Calculated properties

- Ti4O3F9 in C2: r2SCAN+U gap slope with pressure 71.5 meV/GPa, calculated gap slope with log volume -1.28 eV, calculated least direct gap slope with log volume -0.75 eV, log moment slope with log volume -0.09, hydrostatic bulk modulus 17.9 GPa
- RbLaSiSe4 in P21/m: HSE06 hybrid DFT calculated band gap 2.89 eV
- IrMo5V6 in Immm: r2SCAN meta-GGA formation energy -0.27 eV/atom
- Mg2BaRb3Cl9 in P-3m1: r2SCAN+rVV10 hole mass (in the ab plane) 2.2 m_e, hole mass (along c) 6.3 m_e
- InAg2Sc2 in P4/mbm: r2SCAN meta-GGA absorption of a small sphere in water (400 to 700 nm) 20 μm²/μm³, absorption of a small sphere in water (700 to 1350 nm) 6.1 μm²/μm³
- double perovskite UNiSr2O6: r2SCAN+U distance to the next valence band of its spin 0.06 eV
- Na4B2O5 in C2/c: r2SCAN meta-GGA bulk modulus 58 GPa
- RuFeP in Pnma: r2SCAN meta-GGA elastic constant (C11) 373 GPa, elastic constant (C12) 142 GPa, elastic constant (C13) 173 GPa, elastic constant (C22) 338 GPa, elastic constant (C23) 116 GPa, elastic constant (C33) 365 GPa